Q: What does r2SCAN+rVV10 give for a Ba3Mg2Bi4(20-1) slab [C2/m, No. 12] (differently terminated)?
A: The surface energy is 0.6 J/m2.

Q: What does DFT-HSE06 give for Pb15Zr16NbO48 [P1]?
A: The calculated band gap is 1.4 eV.

Task: estimate the DFT-r2SCAN result for Cu2HgSnTe3Se [Cm, No. 8].
Answer: formation energy -0.2 eV/atom

Task: estimate the DFT-r2SCAN result for CuGaSnSe4 [I-4, No. 82].
Answer: bulk modulus 39 GPa

Q: What does r2SCAN+rVV10 give for KInCr2O8 [R-3, No. 148]?
A: The volume is 14 Å³/atom.

Task: estimate the DFT-HSE06 result for Ba5Sb4 [Cmce, No. 64].
Answer: calculated least direct gap 1.12 eV and calculated band gap with spin-orbit coupling 0.70 eV

Task: estimate the r2SCAN+rVV10 result for Pd2Bi3Se [P-3m1, No. 164].
Answer: bulk modulus 57 GPa

Task: estimate the vdW-DF3-opt2 result for SrSbSe2F [P4/nmm, No. 129].
Answer: volume 24 Å³/atom